DFT results

tetragonal HfO₂ (space group #137), nickel interstitial
functional: r2SCAN
Q_Bader(Ni), q = +3: 1.32 e
Q_Bader(Ni), q = +2: 1.16 e
Q_Bader(Ni), q = +1: 0.72 e
Q_Bader(Ni), q = 0: 0.34 e
Q_Bader(Ni), q = -2: -0.37 e

zinc-blende AlP (space group F-43m), Ni on Al's site
functional: r2SCAN
remark: this charge state isn't settled
Q_Bader(Ni), q = +2: 0.35 e

NiO(100) at zero adsorbate coverage, top Ni atom (originally bonded to 5 O) carrying 2 acnac (the surface has 2 H on its O atoms; acnac = 4-iminopent-2-en-2-olate), 1.38 nm² cell
functional: r2SCAN+rVV10
Bader net atomic charge (NAC) of Ni: 1.25 e
overall QTAIM (Bader) charge of the ligands: -1.30 e
outward shift of the Ni atom: 2.06 angstrom
smallest bond length linking the nickel atom to the surface: 1.99 angstrom
number of unbroken bonds between the Ni atom and the surface: 1

zinc-blende GeSi (space group F-43m), Ni on Si's site
functional: r2SCAN
Q_Bader(Ni), q = -1: -0.17 e